| formula | space group | case | method | result |
|---|---|---|---|---|
| tetragonal YInOS$_{2}$ | P4/nmm | - | PBEsol | bulk modulus K 84 GPa |
| tetragonal Ga$_{3}$NAs$_{2}$ | I-4m2 | (001) in-plane biaxial strain of +1.6%, no out-of-plane cell relaxation | HSE06 | calculated smallest direct gap 0.257 eV |